r²SCAN predicts that Au2CoSnS4 (space group I-42m) has a lowest optical phonon at the zone centre (negative if imaginary) of 19.29 cm⁻¹. HSE gives ZnPb3S4 (space group C2/m) (remark: doubtful: it relaxed to a cell whose proportions differ from the given one's by over 8%) a lowest optical phonon at the zone centre (negative if imaginary) of -56.19 cm⁻¹. r²SCAN predicts that NbBiBa2O6 (space group No. 12) (+1.6% uniaxial deformation along [001], cell otherwise fixed) has a lowest optical phonon at the zone centre (negative if imaginary) of -60.89 cm⁻¹, a mean electronic relative permittivity of 5.479 and a long-wavelength refractive index (mean over directions) of 2.341. r²SCAN predicts that Ga4In3PAs6 (space group No. 8) has a lowest optical phonon at the zone centre (negative if imaginary) of 49.64 cm⁻¹. HSE gives Heusler TiRu2Sn (space group Fm-3m) a lowest optical phonon at the zone centre (negative if imaginary) of 218.5 cm⁻¹. HSE predicts that FeCoNi2 (space group P4/mmm) (+2% biaxial strain in the (001) plane) has a lowest optical phonon at the zone centre (negative if imaginary) of 195.9 cm⁻¹. MACE-MPA-0 (machine-learned potential) predicts that D022 VNi3 (space group I4/mmm) has a lowest optical phonon at the zone centre (negative if imaginary) of 179.3 cm⁻¹. rev-vdW-DF2 predicts that ZrRu2Sn (space group Fm-3m) (+0.5% biaxial strain in the (001) plane) has a lowest optical phonon at the zone centre (negative if imaginary) of 178.7 cm⁻¹. GGA-PBEsol gives ZrNbCGe (space group No. 187) a lowest optical phonon at the zone centre (negative if imaginary) of 91.68 cm⁻¹, a resistivity from phonons at 300 K (in the basal plane) of 36.62 μΩ cm, a resistivity from phonons at 300 K (along c) of 69.99 μΩ cm, an electron-phonon coupling constant λ of 0.681 and an electrons' mean free path at 300 K of 3.614 nm. MACE-MPA-0 (machine-learned potential) gives TiTaGe (space group I4/mmm) a lowest optical phonon at the zone centre (negative if imaginary) of 108.5 cm⁻¹. GGA-PBEsol predicts that Zr3NbPd8 (space group C2/m) has a lowest optical phonon at the zone centre (negative if imaginary) of -25.07 cm⁻¹. PET-MAD-S 1.6 (machine-learned potential) predicts that Ga5P4Sb (space group R3m) (at 3 GPa) has a lowest optical phonon at the zone centre (negative if imaginary) of 42.88 cm⁻¹.